Simulation summary

compound; space group; case; functional; remark; result
Ba2NbSnO6; P4/mmm; -; MACE-MPA-0 (machine-learned potential); -; "G_VRH 74.51 GPa; VRH-averaged elastic modulus E 181.9 GPa; elastic stiffness constant C11 221.6 GPa; elastic stiffness constant C12 58.55 GPa; elastic stiffness constant C13 52.45 GPa; elastic stiffness constant C33 207.1 GPa"
PdNiSi; P3m1; +0.5% uniaxial strain along [1-100]; DFT-PBEsol; -; mean lateral strain ε_lat -0.268 %
Hg2NaAlAs2; Ibam; -; DFT-PBE; -; frequency of the lowest Γ-point optical mode (negative values denote imaginary frequencies) -80.60 cm^-1
Hf2CSi; R-3m; -; PET-OMat-S (machine-learned potential); -; incompressibility 160 GPa
InBN2; P3m1; -; PET-MAD-S 1.6 (machine-learned potential); -; frequency of the lowest Γ-point optical mode (negative values denote imaginary frequencies) 185.2 cm^-1
LiBiO3; R-3; -; DFT-PBE; doubtful; orientationally averaged effective hole mass (harmonic average) 3.980 m0
AgInV2O6; P4/mmm; -; DFT-PBE; doubtful; net magnetic moment μ 0.06 μB/atom
W2Ta3; Fmmm; -; DFT-PBEsol; -; frequency of the lowest Γ-point optical mode (negative values denote imaginary frequencies) 70.06 cm^-1
SrSiSb; R3; -; PET-MAD-S 1.6 (machine-learned potential); -; cell volume per atom 30.0 Å^3/atom
WSSe; -; sheet, +1.6% biaxial strain in its plane; DFT-PBEsol; doubtful; E_vac − E_VBM 5.80 eV
CoCuIr4O8; F-43m; -; RPBE; doubtful: it includes the strain energy of another functional's geometry; ΔE_f -0.30 eV atom⁻¹
GeSi2N4; Imma; +2.4% uniaxial strain along [100], other dimensions held; GFN1-xTB (tight binding); -; "strain energy 6.880 meV atom⁻¹; uniaxial stress (tension positive) 9.491 GPa"